Computed values

compound & symmetry & system & functional & remark & result \\
\hline
NbW7 & P4/mmm & - & LDA & doubtful & density of states within about 0.2 eV of the Fermi level 0.383 states/eV per atom \\
SrNi & P6_3/mmc & with the lattice vectors of BaNi & v2-sregTM & - & magnetic moment 0.20 μB per atom \\
BeGaAlSe4 & I-4 & -1.6% biaxial strain in the (001) plane & WC & - & volume 21.7 Å³ per atom \\
Al2BP3 & P3m1 & - & PET-OMat-S (machine-learned potential) & - & volume 17.8 Å³ per atom \\
BaSrCuAs2 & Cmc2_1 & - & PET-MAD-S 1.6 (machine-learned potential) & doubtful: it relaxed to a cell whose proportions differ from the given one's by over 8% & lowest optical phonon at the zone centre (negative if imaginary) 54.98 cm⁻¹ \\
ordered Ta0.5Nb0.5Mn & P4/mmm & with the lattice vectors of HfNbMn2 & rev-vdW-DF2 & - & density of states within about 0.2 eV of the Fermi level 0.319 states/eV per atom \\
KCuCl2 & I-42d & +0.75% biaxial strain in the (001) plane & CHGNet 0.3.0 (machine-learned potential) & - & volume 24.9 Å³ per atom \\
GaAl5N5As & R3 & - & LDA & - & hole mass (harmonic mean over directions) 0.748 m_e \\
DyTi2Co2 & Fmmm & - & GGA-PBEsol & - & volume 16.3 Å³ per atom \\
delafossite CuAlO2 & R-3m & (10-10) biaxial strain, ε = +2% & HSE06+BSE & - & energy of the lowest bright exciton 3.543 eV; refractive index at 589 nm with excitons 2.466 \\
PbSi2CGe2 & P3m1 & - & r²SCAN & - & volume 20.4 Å³ per atom \\
CdHgZnSe3 & Cm & - & GGA-PBEsol & - & volume 26.4 Å³ per atom \\
Ru4RhAl5 & P4/mmm & - & PET-OMat-S (machine-learned potential) & without LO-TO splitting & highest zone-center phonon 349 cm⁻¹ \\
BaIr & R-3m & - & GGA-PBEsol & - & formation energy -0.17 eV per atom \\
WAlB MAB phase & - & - & r²SCAN+SOC & - & density of states within about 0.2 eV of the Fermi level 0.197 states/eV per atom \\
AlBN2 & P3m1 & (0001) biaxial strain, ε = -0.5% & LDA & - & volume 7.9 Å³ per atom \\
SiGeCl4 & Pmn21 & +3% biaxial strain in the (100) plane & HSE06+D3 & - & computed band gap 2.95 eV \\
LaGeN2F & Cmcm & uniaxial [100] strain of -2.4% & GW (G0W0 from r²SCAN) & - & computed band gap 2.87 eV \\
Ti2Ge5C7 & R3m & on the lattice of Ti2Si5C7 & r²SCAN & - & lowest optical phonon at the zone centre (negative if imaginary) 43.33 cm⁻¹ \\
TiAgGa & Amm2 & - & HSE & - & computed band gap 0.00 eV \\
P2S3 & Pnma & - & HSE06+D3(BJ) & - & computed band gap 1.19 eV \\
WPd2 & Immm & - & OFR2 & - & formation energy -0.08 eV per atom \\
gamma-Mg2GeO4 & - & (001) biaxial strain, ε = +2% & LDA & - & energy relative to the unstrained cell 7.233 meV/atom; mean in-plane stress, positive in tension 5.837 GPa \\
LaTi2InC & P4/mmm & on the lattice of LaTi2AlC & r²SCAN & - & mean distance to the nearest neighbour 2.420 Å; mean distance from the In site to its 12 nearest neighbours 3.241 Å \\